* free-standing (100) slab of polar orthorhombic (Pca21) HfO2 with 4 cation layers, polar along c, each face carrying 2 H2O per 25 Å² surface cell: r²SCAN+rVV10 (remark: not checked against measurements) cation interlayer relaxation Δd_1,2 vs. bulk (counted from the surface inward, top and bottom averaged) 0.2 %, cation interlayer relaxation Δd_2,3 vs. bulk (counted from the surface inward, top and bottom averaged) -0.1 %